First-principles data

When the (100) ZrCoH3 surface in Cmcm, No. 63 (7.1 Å thick film) is calculated with PBE, the surface formation energy is 1.74 J/m².
We ran r2SCAN on a neutral calcium antisite on the antimony site (Ca_Sb) in CaMn2Sb2 in P-3m1, No. 164 (-2.4% biaxial strain in the (0001) plane of the ordered structure, 30-atom supercell) and found that its M_tot per cell is 0.634 μ_B and its maximum local spin moment is 4.046 μ_B.